r²SCAN0 predicts that Bi2Sb2SeSTe4 (P2/m, monoclinic) (remark: doubtful: it includes the strain energy of another functional's geometry) has an alloy formation enthalpy from the P2/m parent compounds BiSbSeTe$_{2}$ and BiSbSTe$_{2}$ of 4.359 meV atom⁻¹.